Calculated properties

| Formula | Space group | Method | Superconducting temperature by isotropic Eliashberg theory [K] |
|---|---|---|---|
| tetragonal Si₂Ta₃ | P4/mbm, no. 127 | isotropic Eliashberg theory in r2SCAN | 4.1 |